Simulation summary

Calculations on an O atom (bonded to 2 In and 1 Zn; 3.51 Å from the defect) at interstitial H (charge -1; as a hydroxyl; nearest metals In at 2.7 Å, In at 2.8 Å, Ga at 3.2 Å, In at 3.5 Å and Zn at 3.5 Å) in a-InGaZnO4 model prepared by cooling at 270 K/ps with r2SCAN meta-GGA (remark: such values missed their lab check; a learned potential made the glass; it may ionize in a larger cell; metals trap two of the electrons, and in HSE06 such forms are almost never as stable as charge +1) yield a ¹⁷O quadrupolar coupling constant C_Q of 5.54 MHz and an EFG tensor asymmetry of 0.56.